4H-SiC, Sc on the Si site (ScSi), 4H polytype, charge 0, spin 1/2, on the quasi-cubic site of Si, about Cs symmetry, nucleus: C with 3 Si at 1.86 to 1.88 Å and 1 Sc at 2.16 Å, with the most spin
functional: DD-PBE0 on HSE06 geometries
isotropic ¹³C hyperfine coupling a: 43.9 MHz
axial ¹³C hyperfine coupling b (A∥ = a + 2b): 44.7 MHz
net spin on the atom (in its Voronoi cell): 0.462 electrons

C [Fd-3m], Fe on C's site, charge +1, spin 1/2, about D2d symmetry, nucleus: C with 4 C at 1.53 to 1.54 Å, 3.91 Å from the atom with the most spin, mean of 8 alike
functional: DD-PBE0 on HSE06 geometries
isotropic ¹³C hyperfine coupling a: -1.67 MHz
axial ¹³C hyperfine coupling b (A∥ = a + 2b): -0.23 MHz
net spin on the atom (in its Voronoi cell): -0.003 electrons